| Formula | Space group | Theory | Volume [Å³ per atom] |
|---|---|---|---|
| CsGaCr2O8 | P-3m1, No. 164 | r2SCAN meta-GGA | 17.1 |
| Mg6SbAsN2 | Fm-3m, No. 225 | r2SCAN meta-GGA | 15.6 |
| KLiCd2As2 | P-3m1, No. 164 | r2SCAN meta-GGA | 24.2 |
| Al2TeO6 | P-31m, No. 162 | HSE06 hybrid DFT | 9.2 |
| Cs2Ti2GeO7 | P-421m, No. 113 | r2SCAN+rVV10 | 18.9 |
| PbGeTe2 | R3m | r2SCAN+rVV10 | 30.6 |
| Nb6SnTe | Pm-3 | r2SCAN meta-GGA | 18.4 |
| TiTa4C5 | I4/m, No. 87 | r2SCAN meta-GGA | 10.9 |